First-principles data

Formula & Space group & Case & Method & Remark & Calculated band gap E$_g$ [eV] \\
\hline
half-Heusler LuPtSb & F$\bar{4}$3m & - & HSE06 & - & 0.6 \\
CuMoO$_4$ (copper molybdate) & Cmcm & (110) surface plane, slab thickness = 9.6 Å & HSE03 & doubtful: the run may have ended in a false, metastable or unconverged electronic or spin state & 0.9 \\
Sn$_2$HgBi$_2$ & P4/mbm & - & HSEsol+SOC & - & 0.0 \\
CsKZnSn & Ama2 & - & PBEsol & - & 0.6 \\
Rh2Pd & I4/mmm & (100) surface, 5.4 Å film & HSE06 & - & 0.0 \\
Ca$_2$YO$_3$ & C2/m & - & PBEsol & - & 0.0 \\
Y$_3$Sc$_3$In$_2$N$_8$ & P2/m & - & HSE06 & - & 1.8 \\
Ti$_3$Fe & Pm$\bar{3}$n & - & HSE06 & - & 0.0 \\
(001)-oriented NbW surface & P4/nmm & slab thickness = 12.9 Å & HSE06 & - & 0.0 \\
KAgF5 & - & (100) film, about 13 Å thick (on the ordered crystal's own axes) & HSE06 & - & 0.0 \\
MgCd$_4$O$_5$ & - & (001) surface slab, ~9 Å thick & LDA & - & 0.2 \\
Co$_3$NiSe$_4$S$_4$ & C2/m & - & r²SCAN+rVV10 & - & 0.0 \\
(110)-oriented TiV$_2$Mo surface & Fm$\bar{3}$m & slab thickness = 4.3 Å & HSEsol & - & 0.0 \\
BeAg2SiTe2Se2 & C2 & - & LDA & - & 1.0 \\
(100)-oriented NbMo$_4$ surface & I4/m & slab thickness = 10.6 Å & HISS & - & 0.0 \\
(010)-oriented Ba$_2$N$_2$F surface & C2/c & slab thickness = 6.2 Å & HSEsol & - & 0.0 \\
Zr$_6$MoWN$_{12}$ & Cm & - & SCAN+rVV10 & - & 1.9 \\
(11$\bar{2}$0)-oriented CdZn$_2$S$_2$Te surface & P3m1 & slab thickness = 4.1 Å & HISS & - & 3.7 \\
WReS$_3$Se & Cm & freestanding sheet, 2-layer stack & MS-PBEl & - & 0.0 \\
(10$\bar{1}$0)-oriented LaAu$_2$ZnGa$_2$ surface & P$\bar{3}$m1 & slab thickness = 11.4 Å & HSE06 & - & 0.0 \\
LaRhGa$_4$Si$_2$ & P4/mmm & - & r2SCAN & - & 0.0 \\
AlBiO$_4$ & Cmmm & - & HISS+SOC & - & 2.4 \\
(010)-oriented SrSn$_2$Te$_3$ surface & Immm & slab thickness = 9.6 Å & BLYP & - & 0.8 \\
Ir$_2$Pd$_3$ & R$\bar{3}$m & - & LDA & - & 0.0 \\
Fe5CoPt4 & Pmmm & - & PBEsol & - & 0.0 \\
Co5Pt4Ni4 & I4/m & (110) surface, 13.0 Å film & r2SCAN & - & 0.0 \\
Rh$_4$CoNi$_4$ & I4/mmm & - & PBEsol & - & 0.0 \\
(100)-oriented TaRu$_2$Ge surface & I4/mmm & slab thickness = 10.3 Å & PBEsol & - & 0.0 \\
V3W6Cr2 & C2/m & (110) surface, 4.2 Å film & HSE06 & - & 0.0 \\
(100)-oriented Ti$_3$Sn$_2$N$_5$ surface & C2/m & slab thickness = 15.0 Å & r2SCAN & - & 0.0 \\
Ag$_4$SiSe$_4$ & Cm & - & HISS & - & 1.3 \\
PdNiSn & - & (010) surface slab, ca. 9 Å thick, in the ordered crystal's own setting & HSE06 & - & 0.0 \\